formula	system	method	mean length of its Si-Si bonds to the surface before the kick [Å]	d(Si-Br) within the group, prior to the kick [Å]	group Bader charge q_Bader before recoil [e]
clean Si(100)-p(2×2) buckled-dimer surface after addition of 1.7 Br atoms per nm²	recoil ejection of SiBr from the surface, COM kick to SiBr along the outward normal, 3 Si-Si bonds to slab, group's Si at depth 2.08 Å from topmost atom, A_cell = 1.18 nm², T = 0 K	r2SCAN	2.37	2.24	-0.01